Y2FeGa8 [P4/mmm], (101)-oriented surface, Ga-terminated, with Y beneath by r2SCAN => work function Φ 3.59 eV
Ba2MgIn7 [P-4m2], (001) surface, ending in Ba over In by r2SCAN => work function Φ 2.08 eV
Li3Pd [Fm-3m], (111) surface, ending in Li over Pd by r2SCAN => work function Φ 2.75 eV
Y5Ge3 [P63/mcm], (0001)-oriented surface, terminated by half a plane of Y, with Y3Ge3 beneath by r2SCAN => work function Φ 2.34 eV
CaCu5Al7 [Imm2], (010)-oriented surface, terminated by half a plane of Al, with Al and 4 Cu beneath by r2SCAN => work function Φ 4.49 eV
InBi [P63mc], (0001)-oriented surface, In-terminated, with Bi beneath by r2SCAN+rVV10 => work function Φ 4.41 eV
MnCo3Ga2 [Cmmm], (001) surface, ending in half a plane of Co over MnGa2 by r2SCAN => work function Φ 4.14 eV
CaSc2S3 [P-3m1], (10-11) surface, ending in half a plane of Ca over S by r2SCAN => work function Φ 1.87 eV